First-principles data

Cr1 Ge1 O4 in #109, (100) face, 9.3 Å thick layer
functional: DFT-PBEsol
surface energy per unit area: 1.0 J m-2

Bi1 In1 Se3 in #62, (001) face, 13.5 Å thick layer
functional: DFT-r2SCAN
surface energy per unit area: 0.1 J m-2

CdZn4O5 in I-4, (100) surface, 7.3 Å film
functional: DFT-HSE06
surface energy per unit area: 1.5 J m-2

As4 Be1 Mg1 Sn2 in #82, (100) face, 5.8 Å thick layer
functional: r2SCAN+D3(BJ)
surface energy per unit area: 0.9 J m-2

ThPd2Ge2 in I4/mmm, (100) surface, 8.5 Å film
functional: MS-PBEl
remark: doubtful: it includes the strain energy of another functional's geometry
surface energy per unit area: 1.5 J m-2

Al1 Mg1 Ni1 Ru1 in #216, (110) face, 16.8 Å thick layer
functional: r2SCAN+rVV10
surface energy per unit area: 2.3 J m-2

Al1 In2 N3 in #119, (100) face, 5.1 Å thick layer
functional: DFT-HSE06
surface energy per unit area: 1.8 J m-2

Se1 Sn3 Te2 in #164, (11-20) face, 8.7 Å thick layer
functional: revTPSS
remark: doubtful: it includes the strain energy of another functional's geometry
surface energy per unit area: 0.3 J m-2

Au3 Cu2 Ge1 in #123, (110) face, 8.8 Å thick layer
functional: DFT-r2SCAN
surface energy per unit area: 0.9 J m-2

TiNb in P4/mmm, (110) surface, 14.5 Å film
functional: DFT-PBEsol
surface energy per unit area: 2.2 J m-2

Al1 Ge2 Mg1 Y1 in #156, (11-20) face, 4.2 Å thick layer
functional: DFT-HSE06
remark: doubtful: it includes the strain energy of another functional's geometry
surface energy per unit area: 1.0 J m-2

C1 Fe1 La1 N1 in #129, (100) face, 5.4 Å thick layer
functional: DFT-HSE06
remark: doubtful: it includes the strain energy of another functional's geometry
surface energy per unit area: 0.6 J m-2

ordered InP0.6Sb0.4 in #5, (100) face, 9.7 Å thick layer
functional: r2SCAN+D3(BJ)
remark: doubtful: it includes the strain energy of another functional's geometry
surface energy per unit area: 0.9 J m-2

corundum-type vanadium trioxide in #167, (10-11) face, 7.9 Å thick layer
functional: vdW-DF-cx
remark: doubtful: it includes the strain energy of another functional's geometry
surface energy per unit area: 1.7 J m-2

ordered Cs0.2Rb0.8Br in #139, (110) face, 13.9 Å thick layer
functional: DFT-r2SCAN
surface energy per unit area: 0.1 J m-2

KHSeO3 in P-1, (110) surface, 10.0 Å film
functional: r2SCAN+D4
surface energy per unit area: 0.3 J m-2

CoNi in P-6m2, (11-20) surface, 6.1 Å film
functional: PET-OMat-S (machine-learned potential)
surface energy per unit area: 2.5 J m-2

MoSi2-type Au2Al, (101) face, 6.2 Å thick layer
functional: SevenNet-l3i5 (machine-learned potential)
surface energy per unit area: 0.8 J m-2

Al5 Rh4 Ru1 in #123, (110) face, 8.4 Å thick layer
functional: r2SCAN+SOC
remark: doubtful: it includes the strain energy of another functional's geometry
surface energy per unit area: 2.2 J m-2

ordered AlP0.5As0.5 in #31, (100) face, 7.9 Å thick layer
functional: PET-OMAD-S (machine-learned potential)
surface energy per unit area: 0.8 J m-2

C5 Hf3 Nb1 V1 in #44, (010) face, 4.5 Å thick layer
functional: PET-MAD-S 1.6 (machine-learned potential)
surface energy per unit area: 1.8 J m-2

Au1 Ta5 in #65, (100) face, 3.4 Å thick layer
functional: DFT-r2SCAN
surface energy per unit area: 2.7 J m-2

Al2 Cu1 Pt3 in #123, (110) face, 4.0 Å thick layer
functional: MACE-MPA-0 (machine-learned potential)
surface energy per unit area: 1.4 J m-2

Au6 Ge1 Sr1 in #166, (11-20) face, 10.3 Å thick layer
functional: WC
remark: doubtful: it includes the strain energy of another functional's geometry
surface energy per unit area: 1.1 J m-2